{"compound": "CsCl-type CsI", "method": "HSE06's gap, shifted by Allen-Heine-Cardona theory (PBEsol) and a learned potential's expansion (of a structure that only it relaxed)", "calculated bandgap energy Eg at 300 K [eV]": 4.45, "measured": "band gap 6.3 eV (B2 (CsCl-type))"}
{"compound": "γ-CuI", "method": "HSE06's gap, shifted by Allen-Heine-Cardona theory (PBEsol) and a learned potential's expansion (of a structure that only it relaxed)", "calculated bandgap energy Eg at 300 K [eV]": 2.69, "measured": "band gap 2.95 eV (298 K)"}
{"compound": "zinc-blende CdTe", "space_group": "F-43m", "method": "HSE06's gap, shifted by Allen-Heine-Cardona theory (PBEsol) and a learned potential's expansion (of a structure that only it relaxed)", "calculated bandgap energy Eg at 300 K [eV]": 1.49, "measured": "band gap 1.5 eV (zinc blende)"}